First-principles data

Formula	Space group	Functional	Remark	Energy relative to the composition-weighted average of MnFe4B2Si and CrFe4B2Si in their I4/mcm forms [meV atom⁻¹]
MnCrFe8B4Si2	I4/m, #87	TPSS	doubtful: it includes the strain energy of another functional's geometry	2.352